Computed values

Ga substituting for Al in layered hexagonal AlN (P63/mmc) (1 in 16) was studied in PET-OMat-S+D3(BJ) (machine-learned potential), where its substitutional energy equals 2.37 eV. Within DFT-PBEsol, a P_Sn center in shandite Co3InSnS2 (1/4 substitution) is found to have a substitutional energy of 0.79 eV.